Calculated properties

Q: What does DFT (PBEsol) give for substitutional Ga on the Mn site (Ga_Mn) in rhombohedral AgMnSe2 [R3m] (1 in 7) (remark: not the ground state)?
A: The density of states within about 0.4 eV of the Fermi level is 0.520 states/eV per atom, the spin polarisation near the Fermi level is 10.69 %, the net spin moment of the cell is 21.41 μB and the largest spin moment on one atom is 3.560 μB.

Task: estimate the DFT (r2SCAN) result for monoclinic In2Al4AsPSb4 [Cm].
Answer: formation energy -0.27 eV per atom

Q: What does DFT (PBEsol) give for substitutional Nb on the Sc site (Nb_Sc) in cubic ScFe4Ga [F-43m] (1 in 4) (remark: doubtful)?
A: The net spin moment of the cell is 23.48 μB.

Q: What does DFT (r2SCAN) give for monoclinic Cd3Zn2Te5 [Cm]?
A: The mean electron effective mass is 0.10 electron masses.